Calculated properties

tetragonal Co₂B(100) surface (I4/mcm), t_film = 7.4 Å by HSE06 -> net magnetic moment 0.99 μB per atom
IrCo₂Ni, slab cut parallel to the (112̄0) plane, t ≈ 8 Å, outermost Co atoms replaced with Rh by HISS -> net magnetic moment 1.33 μB per atom
Cr₂Mn, slab cut parallel to the (0001) plane, around 12 Å thick, {111} surface in the parent cubic setting, substitutional W on the outermost Cr sites by PBEsol -> net magnetic moment 0.18 μB per atom
monoclinic CaMnCl₄ (P2/m), atomically thin sheet, 2 ML by BEEF-vdW -> net magnetic moment 0.83 μB per atom